First-principles data

Si(100)-(2×1), with one H on each dimer atom, reaction Si-H* + AlCl3 → Si-AlCl2* + HCl (ligand exchange on a hydrogen-ended surface), 1.18 nm² cell | r2SCAN+rVV10 | R(H-Cl) in the transition-state geometry, new bond: 1.43 Å | R(Al-Si) in the transition-state geometry, new bond: 2.49 Å | TS bond length of the Si–H bond that is cleaved: 2.14 Å | TS bond length of the Al–Cl bond that is cleaved: 2.39 Å | lower bound on the TS imaginary frequency: 443 cm⁻¹
SiOCH model surface of methylated a-SiO₂ (2.8 Si-CH₃/nm², 1.4 OH/nm²), reaction O-H* + HfCl4 → O-HfCl3* + HCl, 1.45 nm² cell | r2SCAN+rVV10 (remark: one patch of a glass that a learned potential made; the slab may have a lower form) | H–Cl separation at the saddle point for the bond that forms: 1.45 Å | Hf–O separation at the saddle point for the bond that forms: 2.02 Å | dTS(O–H) of the bond cleaved in the reaction: 1.35 Å | dTS(Hf–Cl) of the bond cleaved in the reaction: 2.75 Å | lower bound on the imaginary frequency of the transition state: 437 cm⁻¹ | ZPE(TS) − ZPE(separated reactants): -0.12 eV